Computed values

Crystal & Symmetry & Theory & Energy relative to the Fddd phase [meV atom⁻¹] \\
\hline
tetragonal titanium disilicide & I4/mmm, #139 & PET-MAD-S 1.6 (machine-learned potential) & 192.2 \\
cassiterite (stannic oxide) & - & MACE-MPA-0 (machine-learned potential) & -390.3 \\